{"compound": "monoclinic HfO2", "system": "missing O atom neighboring Al replacing Hf (V_O–Al_Hf), charge +2, spin 1/2, on the O site with 3 Hf at a mean 2.08 Å, about C1 symmetry, nucleus: O with 3 Hf at 2.02 to 2.21 Å, 2.56 Å from the atom with the most spin", "method": "r2SCAN on HSE06 geometries", "remark": "in a test radical the isotropic part was over 25% off the all-electron value", "¹⁷O Fermi contact term [MHz]": -17.8, "electron–nuclear dipolar coupling constant T for ¹⁷O (A∥ = A_iso + 2T) [MHz]": -11.2}
{"compound": "quartz (SiO2)", "space_group": "P3_221", "system": "H interstitial neighboring a missing Si atom (H_i–V_Si), charge +1, spin 1, about C1 symmetry, nucleus: O with 2 Si at 1.69 to 1.70 Å, part of the defect, 2.87 Å from the atom with the most spin", "method": "PBEsol on HSE06 geometries", "¹⁷O Fermi contact term [MHz]": 0.92, "electron–nuclear dipolar coupling constant T for ¹⁷O (A∥ = A_iso + 2T) [MHz]": -0.24, "C_Q(¹⁷O) [MHz]": -7.29, "N↑ − N↓ in the atom's Voronoi cell [electrons]": 0.002}